F<sub>5</sub>FeK<sub>2</sub> [P4/mmm, no. 123] by HSE06 → total magnetic moment per atom 0.0 μB/atom
C10H24Cu2N4O8 [P-1], at 8 GPa by MVS (remark: not the ground state) → total magnetic moment per atom 0.0 μB/atom
BCMg<sub>4</sub> [P3m1, no. 156] by PBEsol → electronic DOS in a window of about ±0.4 eV centered on the Fermi energy 0.286 states/eV per atom
Cs2PdF3I [Amm2, No. 38] by LDA (remark: doubtful: it includes the strain energy of another functional's geometry) → formation energy per atom -2.0 eV/atom
Al<sub>2</sub>In<sub>2</sub>N<sub>5</sub>Y [I-4m2, no. 119] by r2SCAN → theoretical bandgap 1.3 eV
AgBiS<sub>2</sub> (silver bismuth sulfide) [R-3m, no. 166] by PBEsol → formation energy per atom -0.3 eV/atom [experiment: AgBiS2 (phase not stated): formation enthalpy -0.3073 eV/atom (298 K, EMF)]
TiMo5 [Cmmm] by PET-OMat-S (machine-learned potential) → incompressibility 226 GPa
In<sub>2</sub>LaPdSi [I4mm, no. 107], +3.6% shear deformation between [001] and [100] by r2SCAN → electronic DOS in a window of about ±0.2 eV centered on the Fermi energy 0.284 states/eV per atom, strain energy E<sub>s</sub> 3.979 meV/atom, τ 1.576 GPa
BiCa<sub>2</sub>MgSb [Cmc2<sub>1</sub>, no. 36] by GAM → lowest zone-center optical phonon frequency (negative if imaginary) 13.40 cm^-1
Al<sub>7</sub>As<sub>6</sub>GaP<sub>2</sub> [Pm, no. 6], (100)-plane biaxial strain: +2% by PET-MAD-S 1.6+D3(BJ) (machine-learned potential) → strain energy E<sub>s</sub> 7.068 meV/atom, average in-plane normal stress (+ tensile, − compressive) 2.514 GPa
Au<sub>4</sub>BiIn<sub>2</sub>Sb [Cmme, no. 67] by HSE06 (remark: doubtful: it includes the strain energy of another functional's geometry) → formation energy per atom 0.0 eV/atom
C<sub>2</sub>PbSiTi<sub>4</sub> [P-6m2, no. 187] by r2SCAN → elastic stiffness c33 286.6 GPa, elastic stiffness c44 101.8 GPa, Poisson's ratio (Hill) 0.222, aggregate compressional wave velocity V<sub>P</sub> 6.617 km s⁻¹, polycrystalline shear wave velocity 3.954 km s⁻¹, Θ<sub>D</sub> (elastic) 538.0 K
F<sub>6</sub>NaU [R-3, no. 148] by PBEsol → V/N 15 A^3/atom
Br<sub>4</sub>GeRb<sub>2</sub> [I4/mmm, no. 139], with the lattice vectors of Cs<sub>2</sub>GeBr<sub>4</sub> by PET-MAD-S 1.6 (machine-learned potential) → elastic stiffness c44 5.34 GPa, Poisson's ratio (Hill) 0.242, aggregate compressional wave velocity V<sub>P</sub> 2.521 km s⁻¹, polycrystalline shear wave velocity 1.470 km s⁻¹, Θ<sub>D</sub> (elastic) 143.0 K
PuBr<sub>3</sub> (plutonium tribromide), free-standing 2D crystal by PBEsol+SOC → total magnetic moment per atom 1.2 μB/atom
LiRhTaTl [F-43m, no. 216] by PET-OMat-S+D3(BJ) (machine-learned potential) → V/N 16 A^3/atom
C<sub>8</sub>H<sub>8</sub>OSe<sub>2</sub> [P-1, no. 2] by PBEsol+D3(BJ) → directionally averaged hole effective mass (harmonic mean) 2.530 m0
BiGaO<sub>6</sub>Se [P312, no. 149] by RPA@r2SCAN → formation energy per atom -1.3 eV/atom
Nb<sub>6</sub>O<sub>16</sub>Pb [Amm2, no. 38] by r2SCAN+rVV10 → V/N 13 A^3/atom
Co<sub>3</sub>Fe<sub>3</sub>Pt<sub>2</sub> [Fmmm, no. 69] by HSE06 (remark: doubtful: it includes the strain energy of another functional's geometry) → formation energy per atom -0.3 eV/atom
Si<sub>3</sub>Y [I4/mmm, no. 139] by r2SCAN → V/N 18 A^3/atom
Ag<sub>2</sub>MgO<sub>4</sub>Si [I-4, no. 82] by SCAN → theoretical bandgap 1.1 eV
Li<sub>2</sub>GeS<sub>3</sub> (lithium metathiogermanate) [Imm2, no. 44] by LDA → theoretical bandgap 1.1 eV
AlCu<sub>6</sub>Zr [P4/mmm, no. 123], with the lattice vectors of ZrPt<sub>6</sub>Al by r2SCAN+SOC → theoretical bandgap 0.0 eV